crystal	space group	system	experiment	theory	remark	result
orthorhombic NbWV₂Si₄	Pmm2, orthorhombic	-	-	DFT (PBE)	-	density of states within about 0.2 eV of the Fermi energy 0.567 states/eV per atom
Au6InSn	P4/mmm	-	-	BLYP	-	density of states within about 0.2 eV of the Fermi energy 0.389 states/eV per atom
V3Al	Pm-3n	spins alternating (111) planes	V3Al (A15, Pm-3n): band gap 0 eV (a metal, no gap)	DFT (PBEsol)	-	computed bandgap energy 0.00 eV
Ni3Cu	Cmmm	-	-	DFT (PBE)	-	density of states within about 0.2 eV of the Fermi energy 1.278 states/eV per atom; average vF 2.734 10⁵ m/s; degree of spin polarisation around EF -66.74 %; maximum spin magnetic moment on a single atom 0.613 μB; E − E(R3̄m) 63.01 meV atom⁻¹
cubic KNbH₃	Pm3̄m, cubic	(111)-plane biaxial strain: -2%	-	DFT (PBEsol)	-	wavenumber of the lowest-lying optical phonon at the Brillouin zone centre (negative if imaginary) 176.8 cm⁻¹
BaCaTi2O6	P4/mmm	-2% uniaxial strain along [001]	-	r2SCAN+SOC	-	mean atomic volume 12.0 Å³/atom
cubic CuAlCr₄S₈	F4̄3m, cubic	(111)-plane biaxial strain: -1%	-	DFT (PBE)	doubtful	density of states within about 0.4 eV of the Fermi energy 0.095 states/eV per atom; degree of spin polarisation around EF 30.73 %
orthorhombic Au₂Cu₂In₃Sn	Pmm2, orthorhombic	-	-	r2SCAN meta-GGA	-	lattice parameter a 3.710 Å; b 4.175 Å; c lattice constant 10.14 Å; volumetric mass density 10.40 g/cm³; ⟨dNN⟩ 2.698 Å; distance from copper to the closest atom in its first coordination shell 2.649 Å
rhombohedral V₄HfCN₄	R3m, rhombohedral	-	-	MACE-MPA-0 (machine-learned potential)	-	enthalpy of formation -1.06 eV/atom
KNa7B4O10	P1	-	-	HSE06@PBE	-	computed bandgap energy 5.36 eV
cubic SrTiO3	Pm-3m	-1.5% uniaxial strain along [001]	-	PET-OMat-S (machine-learned potential)	-	energy relative to the unstrained structure 2.426 meV atom⁻¹; axial stress under uniaxial loading (tensile positive) -4.277 GPa
tetragonal Ba₂PbSnO₆	P4/mmm, tetragonal	(001)-plane biaxial strain: -2.25%	-	PET-MAD-S 1.6 (machine-learned potential)	-	energy relative to the unstrained structure 15.16 meV atom⁻¹; direction-averaged in-plane stress σip (positive for tension) -7.443 GPa